Br2I2Zr (P-1), vanadium dopant on a Zr site, 1 in 6 by rVV10 (remark: doubtful: it relaxed to a cell whose proportions differ from the given one's by over 8%) → net μ_spin per cell 1 Bohr magnetons, max. atomic spin moment ms 1.045 Bohr magnetons
Ga4IrRu2Sr (R-3m), Mn_Ir defect, 1 in 4 by HSE06 (remark: doubtful) → net μ_spin per cell 4.329 Bohr magnetons
monoclinic LaO4V, Gd_V defect, 1 in 4 by TASK → net μ_spin per cell 5 Bohr magnetons, max. atomic spin moment ms 6.628 Bohr magnetons
Se2V, neutral Vac_Se defect in a sheet, 36-atom cell by PBEsol (remark: doubtful: the moment doesn't fit the electron count, so bands are partly filled on this k-mesh) → net μ_spin per cell 4.767 Bohr magnetons, max. atomic spin moment ms 0.540 Bohr magnetons
BaCoSO (P21/m), Na substituting for Ba, 1 in 8 by BEEF-vdW → net μ_spin per cell 0.991 Bohr magnetons, max. atomic spin moment ms 2.356 Bohr magnetons
AuI4NaO12 (P1), Si_I defect (site 2 of 4), 1 in 8 by PBEsol → net μ_spin per cell 1 Bohr magnetons, max. atomic spin moment ms 0.179 Bohr magnetons
Ba3Cu2Rb2S10Sb2 (C2/m), neutral Sb_S defect (next to 1 Cu and 1 S), 38-atom cell by vdW-DF-cx → net μ_spin per cell 0.998 Bohr magnetons, max. atomic spin moment ms 0.469 Bohr magnetons
HfN4NbTi2 (P4mm), Cr_Ti defect (site 1 of 2), 1 in 8 by r2SCAN (remark: doubtful) → net μ_spin per cell 1.734 Bohr magnetons
CuF6Pb (P-1), Au_Cu defect, 1 in 4 by r2SCAN+rVV10 (remark: doubtful: the run may have ended in a false, metastable or unconverged electronic or spin state) → net μ_spin per cell 2 Bohr magnetons
NiAs-type MgSe (P6_3/mmc), neutral V_Mg defect, 36-atom cell by DD-RSH-CAM (remark: doubtful) → net μ_spin per cell 2 Bohr magnetons
TaWReS6, Cl substituting for S (next to 1 Re and 2 W) in a sheet, 1 in 30 by TM → net μ_spin per cell 1 Bohr magnetons, max. atomic spin moment ms 0.668 Bohr magnetons
Al5As3GaSb3 (P3m1), S_As defect (next to 1 Al and 3 Ga), 1 in 12 by PBEsol (remark: doubtful) → net μ_spin per cell 0.333 Bohr magnetons, max. atomic spin moment ms 0.037 Bohr magnetons
rock-salt BaO, Ce_Ba defect, 25% Ce by r2SCAN+SOC (remark: doubtful: the moment doesn't fit the electron count, so bands are partly filled on this k-mesh) → net μ_spin per cell 1.388 Bohr magnetons, max. atomic spin moment ms 1.060 Bohr magnetons, maximum absolute m_orb over all atomic sites 0.192 Bohr magnetons
CaCl6Na2Pb (R3), Se_Cl defect (site 2 of 2), 1 in 18 by r2SCAN+rVV10 → net μ_spin per cell 1 Bohr magnetons, max. atomic spin moment ms 0.704 Bohr magnetons
Al2BaSe2Te2 (Cccm), P_Se defect, 1 in 8 by Hartree-Fock (remark: doubtful: the run may have ended in a false, metastable or unconverged electronic or spin state) → net μ_spin per cell 0.500 Bohr magnetons, max. atomic spin moment ms 0.269 Bohr magnetons
UB₂O₆, zinc substitutional on boron in a sheet, site fraction 1/6 by PBEsol → net μ_spin per cell 1 Bohr magnetons, max. atomic spin moment ms 0.204 Bohr magnetons
beta-GeO8P2Sr, Sn_P defect, 1 in 8 by PBEsol → net μ_spin per cell 1 Bohr magnetons, max. atomic spin moment ms 0.472 Bohr magnetons
Li2O (Fm-3m), Be_Li defect, 1 in 32 by TASK (remark: doubtful: the moment doesn't fit the electron count, so bands are partly filled on this k-mesh) → net μ_spin per cell 0.778 Bohr magnetons, max. atomic spin moment ms 0.013 Bohr magnetons
SnGeSi4N8 (Pm), neutral N vacancy (site 7 of 8), 28-atom cell by PBEsol (remark: doubtful) → net μ_spin per cell 0.500 Bohr magnetons, max. atomic spin moment ms 0.103 Bohr magnetons
Cd3HgMg2Te6 (P3m1), In_Hg defect, 1 in 4 by r2SCAN (remark: doubtful: the moment doesn't fit the electron count, so bands are partly filled on this k-mesh) → net μ_spin per cell 0.777 Bohr magnetons, max. atomic spin moment ms 0.149 Bohr magnetons
AuInTe2, neutral Te-on-In antisite in a sheet, 32-atom cell by vdW-DF-C09 → net μ_spin per cell 1 Bohr magnetons, max. atomic spin moment ms 0.443 Bohr magnetons
HgS3TeZn3 (Cm), Li_Hg defect, 1 in 4 by DD-r2SCANH (remark: doubtful) → net μ_spin per cell 0.000 Bohr magnetons, max. atomic spin moment ms 0.158 Bohr magnetons
AsBiCs2Sr2 (P4mm), Sn_Bi defect, 1 in 4 by SCAN0 → net μ_spin per cell 1 Bohr magnetons, max. atomic spin moment ms 0.274 Bohr magnetons
ZrVTe4, neutral Te vacancy (next to 1 V and 2 Zr) in a sheet, 36-atom cell by r2SCAN (remark: doubtful) → net μ_spin per cell 10.03 Bohr magnetons